Calculated properties

| formula | symmetry | case | method | remark | result |
|---|---|---|---|---|---|
| O/CoSi2(111) (Si-Co-Si trilayer termination) at 24.6 O nm⁻², from the clean surface | - | removal of one surface atom as CoO(g), 1.10 nm² cell | RPBE//r²SCAN+rVV10 | not checked against measurements; a rebuilt layer, which a real surface needn't reach; an upper bound; the slab may be too thin | ΔE_rem (minimum over sites found, any ligands supplied by the surface) 6.82 eV |
| rhombohedral LaAlO3 | - | substitutional nitrogen on the oxygen site (NO), net spin 2 μB at charge +1 and 1 μB at charge 0 | DFT-HSE06 | one charge is never the lowest (negative U); the spin is unsure; the carrier changes its orbital on the way; such barriers missed their lab check, and real ones can be far lower | Marcus barrier for electron capture in charge state +1 2.48 eV; ΔEb for hole capture, q = 0 (classical, from potential energy curves along the configuration coordinate) 0.03 eV; Marcus barrier for hole capture in charge state 0 0.01 eV |
| GaN(10-10) with one NH2 on each top Ga and one H on each top N, after adsorption of 2.0 HF per nm² | - | 0.99 nm² cell | r²SCAN+rVV10 | from a provisional projection | average H–N ICOHP of added H bonded to 1 N -8.77 eV; mean ICOBI per H–N bond, added H with 1 N neighbours 0.90 |
| Re | P63/mmc | free-standing 0.67 nm thick (0001) film, 3 atomic layers, 300 K, current along [1-100] | RPBE on rescaled r²SCAN geometries | not checked against measurements | ballistic conductance per unit width 15.7 G₀/nm; ballistic conductance normalised to cross-sectional area 1.80 ×10¹⁵ S/m²; area-normalized ballistic conductance relative to bulk 1.63; conductivity normalised by its bulk value at the same constant τ 1.63 |
| polar orthorhombic (Pca21) Hf0.5Zr0.5O2 with Sr on 3.12% of the cation sites and compensating vacancies on 1.56% of the O sites | - | clamped to the polar phase's (111) plane at -1% biaxial strain, in its own lowest orientation, one quasi-random Zr16Hf15SrO63 cell | DFT-PBEsol | not checked against measurements | energy relative to the polar orthorhombic Pca2_1 film 0.0 meV per formula unit |
| Al3Sc | Pm-3m | L12 structure, under a constant hydrostatic pressure of 8 GPa, in tension along [111], other stresses relaxed, stress and strain counted from the hydrostatic state | DFT-PBEsol | - | true axial stress σt under 30% tensile strain 25.1 GPa; true axial stress σt under 32.5% tensile strain 25.1 GPa; true axial stress σt under 35% tensile strain 24.9 GPa; true axial stress σt under 37.5% tensile strain 24.6 GPa; true axial stress σt under 40% tensile strain 24.2 GPa |
| a parallel bilayer of MoS2 sliding from AbA BcB to AbA CaC stacking | - | under a vertical pressure of 0.5 GPa, sites lettered from the bottom, anions in capitals | rev-vdW-DF2 | not checked against measurements | ideal interlayer shear strength 619 MPa |
| Ni3Si | Pm-3m | Li dissolved, rich limits set by the pure elements or spontaneous vacancies, ignoring other compounds | PBEsol on r²SCAN geometries | the same calculation in r2SCAN missed its lab check; this route is in doubt | equilibrium Ea for Ni-vacancy-assisted diffusion from the ground-state site, Ni-rich 2.88 eV; equilibrium Ea for Ni-vacancy-assisted diffusion from the ground-state site, Si-rich 1.99 eV |